Ag1 Cu1 F2 Pb2 S2 (No. 115) by AM05 -> me* 0.86 mₑ
Ir4Au5 intermetallic (No. 139) by r2SCAN -> E_f 0.33 eV per atom
MgLa2Li3Al4 (P-4m2) by r2SCAN -> bulk modulus B 37 GPa
InFeIr2 intermetallic (No. 225) by LDA -> D(E) averaged from about 0.2 eV below to about 0.2 eV above EF 0.977 states/eV per atom, average band velocity magnitude at EF 1.919 10⁵ m/s, degree of spin polarisation around EF -80.13 %, largest local magnetic moment (spin contribution) 3.026 μB
Cl1 O1 Yb1 (No. 166), -3% axial strain in the [11-20] direction by B3LYP (remark: 4f levels left out) -> calculated electronic band gap 6.44 eV
Sr3Ru2Se7 (strontium ruthenium selenide) (No. 139) by r2SCAN -> atomic volume 24.7 Å3/atom
KSc2NbO6 (potassium scandium niobium oxide) (No. 12) by SevenNet-0 (machine-learned potential) -> atomic volume 13.0 Å3/atom
SrPtCuGa2 intermetallic (No. 129), (001) plane strained biaxially by +1.5%, remaining dimensions unchanged by r2SCAN -> mean NN distance 2.693 angstrom, shortest Sr–neighbor distance in the first coordination shell 3.312 angstrom, longest Sr–X distance (X = first-shell neighbor) 3.833 angstrom
NbCu7 intermetallic (No. 225) by SCAN+rVV10 -> D(E) averaged from about 0.2 eV below to about 0.2 eV above EF 0.423 states/eV per atom, degree of spin polarisation around EF 37.22 %, largest local magnetic moment (spin contribution) 1.039 μB
CdPb4Se5 (cadmium lead selenide) (No. 139) by LDA -> E_f -0.50 eV per atom
In3As2Sb (Immm) by r2SCAN -> E_f -0.11 eV per atom
SrY4Se5 (strontium yttrium selenide) (No. 166), [0001], [1-100] shear strain component = +1.5% by PET-OMAD-S (machine-learned potential) -> energy relative to the unstrained structure 0.989 meV atom⁻¹, τ 0.882 GPa
Zr4NiGa (P4/mcc), at 6 GPa by v2-sregTM -> reflectance at 589 nm 60.80 %, real refractive index (589 nm) 2.543, extinction coefficient at 589 nm 3.660, real refractive index (193 nm) 1.481, extinction coefficient at 193 nm 2.264
Nb6AlGaC2 (Amm2), +3% biaxial strain in the (010) plane by PBEsol -> atomic volume 15.1 Å3/atom
Zr4S2Se5Te (P3m1), +1.5% biaxial strain in the (0001) plane, other dimensions held by r²SCAN+rVV10 (remark: doubtful) -> D(E) averaged from about 0.4 eV below to about 0.4 eV above EF 0.214 states/eV per atom
VW2Pd12 intermetallic (No. 87) by r2SCAN -> D(E) averaged from about 0.4 eV below to about 0.4 eV above EF 0.741 states/eV per atom
NbAu3Zn2 intermetallic (No. 123) by PET-OMat-S (machine-learned potential) -> stiffness matrix element C44 56.66 GPa, Poisson's ratio from the Hill-averaged bulk and shear moduli 0.374, polycrystalline longitudinal sound velocity 3.583 km/s, speed of sound (shear waves, polycrystal) 1.608 km/s, Debye temperature ΘD from the average sound velocity 211.2 K
TaRh2 intermetallic (No. 71) by PBEsol -> D(E) averaged from about 0.2 eV below to about 0.2 eV above EF 1.056 states/eV per atom, average band velocity magnitude at EF 3.202 10⁵ m/s
Ti5Al intermetallic (No. 189) by HSE06 (remark: doubtful: it includes the strain energy of another functional's geometry) -> E_f -0.17 eV per atom
C6H7NSe3 (No. 11) by r²SCAN+D3(BJ) -> me* 1.60 mₑ
LiNbO2 (P63/mmc), -1.5% uniaxial strain along [1-100] by PBEsol -> calculated electronic band gap 1.57 eV
S1 Si1 U1 (No. 129), (001)-plane biaxial strain: +2.4% by PBEsol -> total magnetic moment per atom 0.58 μB per atom
Ni2Pd2In5Bi intermetallic (No. 156) by PBEsol -> D(E) averaged from about 0.2 eV below to about 0.2 eV above EF 0.404 states/eV per atom
As1 S1 (No. 225) by LDA (remark: doubtful: it includes the strain energy of another functional's geometry) -> E_f 0.06 eV per atom [expt.: As1 S1 (realgar (α), P21/c): formation enthalpy -34.5 kJ/mol (298 K)]